crystal  space group  system  theory  remark  result
monoclinic ZrO2  P21/c  Ge on Zr's site next to Hf on Zr's site, charge +1, spin 1/2, about C1 symmetry, nucleus: O with 3 Zr at 2.06 to 2.15 Å, 2.62 Å from the atom with the most spin  r²SCAN on HSE06 geometries  -  ¹⁷O quadrupole coupling constant -0.96 MHz; spin-up minus spin-down electron count in the atom's Voronoi cell 0.088 electrons
ordered Hf0.5Zr0.5O2  Pc, monoclinic  Ga_Hf-V_O complex, polar orthorhombic phase, Hf and Zr in alternate (001) planes, charge 0, spin 1/2, on the O site with 2 Hf and 1 Zr at a mean 2.11 Å, about C1 symmetry, nucleus: O with 1 Hf at 2.03 Å, 1 Ga at 2.05 Å and 1 Zr at 2.15 Å, 2.05 Å from the atom with the most spin  r²SCAN on HSE06 geometries  this charge is never the stable one  ¹⁷O quadrupole coupling constant -2.50 MHz; spin-up minus spin-down electron count in the atom's Voronoi cell 0.094 electrons
ferroelectric orthorhombic hafnium dioxide  -  Ti_Hf-V_O complex, charge -1, spin 1/2, on the O site with 4 Hf at a mean 2.18 Å, about C1 symmetry, nucleus: O with 2 Hf at 2.00 to 2.07 Å and 1 Ti at 2.13 Å, 2.13 Å from the atom with the most spin  r²SCAN on HSE06 geometries  the electron may be partly the host's own  ¹⁷O quadrupole coupling constant 1.72 MHz; spin-up minus spin-down electron count in the atom's Voronoi cell 0.028 electrons
β-gallia  -  Ca_Ga-Li_i complex, charge +1, spin 1/2, on the Ga site with 6 O at a mean 2.00 Å, about C1 symmetry, nucleus: O with 3 Ga at 1.84 to 1.97 Å, 2.78 Å from the atom with the most spin  r²SCAN on HSE06 geometries  -  ¹⁷O quadrupole coupling constant 3.40 MHz; spin-up minus spin-down electron count in the atom's Voronoi cell 0.105 electrons
alpha-aluminium oxide  R-3c, rhombohedral  Ca_Al-Y_Al complex, charge 0, spin 1/2, about C1 symmetry, nucleus: O with 2 Al at 1.84 to 1.91 Å, 1 Y at 2.10 Å and 1 Ca at 2.23 Å, 2.26 Å from the atom with the most spin  r²SCAN on HSE06 geometries  the sign means little, as η is near 1  ¹⁷O quadrupole coupling constant 4.58 MHz
MgO (magnesia)  -  vanadium on the magnesium site, charge +1, spin 1, about D4h symmetry, nucleus: O with 1 V at 2.08 Å and 5 Mg at 2.11 to 2.14 Å, 2.08 Å from the atom with the most spin, mean of 2 alike  r²SCAN on HSE06 geometries  -  ¹⁷O quadrupole coupling constant -1.45 MHz; spin-up minus spin-down electron count in the atom's Voronoi cell 0.046 electrons
rutile titania  P42/mnm, tetragonal  Mo_Ti defect, charge 0, spin 1, about C2h symmetry, nucleus: O with 2 Ti at 1.96 to 2.00 Å and 1 Mo at 1.97 Å, 1.97 Å from the atom with the most spin, mean of 2 alike  r²SCAN on HSE06 geometries  -  ¹⁷O quadrupole coupling constant -1.09 MHz; spin-up minus spin-down electron count in the atom's Voronoi cell 0.030 electrons
cubic yttrium(III) oxide  Ia-3, cubic  Ni_Y defect, charge -2, spin 1/2, on the Y site with 6 O at a mean 2.28 Å, about C1 symmetry, nucleus: O with 1 Ni at 2.01 Å and 3 Y at 2.22 to 2.31 Å, 2.01 Å from the atom with the most spin  r²SCAN on HSE06 geometries  -  ¹⁷O quadrupole coupling constant -2.24 MHz; spin-up minus spin-down electron count in the atom's Voronoi cell 0.011 electrons
ZnO (zinc(II) oxide)  -  Os_Zn defect, charge +3, spin 1/2, about Cs symmetry, nucleus: O with 1 Os at 1.85 Å and 3 Zn at 2.12 to 2.19 Å, 1.85 Å from the atom with the most spin, mean of 2 alike  r²SCAN on HSE06 geometries  -  ¹⁷O quadrupole coupling constant 6.00 MHz; spin-up minus spin-down electron count in the atom's Voronoi cell 0.025 electrons
HfSiO4  I41/amd  Ti on Hf's site next to interstitial H, charge 0, spin 1/2, about C1 symmetry, nucleus: O with 1 Si at 1.62 Å, 1 Ti at 2.14 Å and 1 Hf at 2.23 Å, 2.14 Å from the atom with the most spin  PBEsol on HSE06 geometries  the sign means little, as η is near 1  ¹⁷O quadrupole coupling constant 2.67 MHz
rutile GeO2  P42/mnm  Fe on Ge's site, charge 0, spin 1, about D2h symmetry, nucleus: O with 3 Ge at 1.87 to 1.93 Å, 4.31 Å from the atom with the most spin, mean of 2 alike  r²SCAN on HSE06 geometries  -  ¹⁷O quadrupole coupling constant 8.04 MHz; spin-up minus spin-down electron count in the atom's Voronoi cell -0.002 electrons
alpha-quartz silicon dioxide  -  C_O-K_i complex, charge +1, spin 1, about C1 symmetry, nucleus: O with 2 Si at 1.62 to 1.63 Å and 1 K at 3.21 Å, 2.74 Å from the atom with the most spin  r²SCAN on HSE06 geometries  -  ¹⁷O quadrupole coupling constant -5.00 MHz; spin-up minus spin-down electron count in the atom's Voronoi cell 0.030 electrons